{"compound": "alpha-quartz silica", "space_group": "P3₂21", "system": "boron substituting for silicon complexed with carbon substituting for oxygen, charge -1, spin 1, about C1 symmetry, nucleus: O with 2 Si at 1.60 to 1.64 Å, 2.84 Å from the atom with the most spin", "method": "DD-PBE0 on HSE06 geometries", "Fermi contact hyperfine coupling a_iso of ¹⁷O [MHz]": -3.94, "anisotropic part b of the ¹⁷O hyperfine interaction (A∥ = a_iso + 2b) [MHz]": -1.97, "quadrupolar coupling constant χ of oxygen-17 [MHz]": -5.23, "net spin within the atom's Voronoi cell [electrons]": 0.027}
{"compound": "monoclinic hafnium oxide", "space_group": "P2₁/c", "system": "aluminum substituting for hafnium complexed with a vacant oxygen site, charge +2, spin 1/2, on the O site with 3 Hf at a mean 2.08 Å, about C1 symmetry, nucleus: O with 3 Hf at 2.06 to 2.15 Å, 2.73 Å from the atom with the most spin", "method": "r²SCAN on HSE06 geometries", "remark": "in a test radical the isotropic part was over 25% off the all-electron value", "Fermi contact hyperfine coupling a_iso of ¹⁷O [MHz]": -8.06, "anisotropic part b of the ¹⁷O hyperfine interaction (A∥ = a_iso + 2b) [MHz]": -5.05}
{"compound": "theta-alumina", "system": "fluorine substituting for oxygen, charge 0, spin 1/2, on the O site with 3 Al at a mean 1.79 Å, about Cs symmetry, nucleus: O with 4 Al at 1.80 to 1.99 Å, 1.8 Å from the atom with the most spin, mean of 2 alike", "method": "DD-PBE0 on HSE06 geometries", "remark": "this charge is never the stable one", "Fermi contact hyperfine coupling a_iso of ¹⁷O [MHz]": -64.2, "anisotropic part b of the ¹⁷O hyperfine interaction (A∥ = a_iso + 2b) [MHz]": -6.24, "quadrupolar coupling constant χ of oxygen-17 [MHz]": -0.76, "net spin within the atom's Voronoi cell [electrons]": 0.051}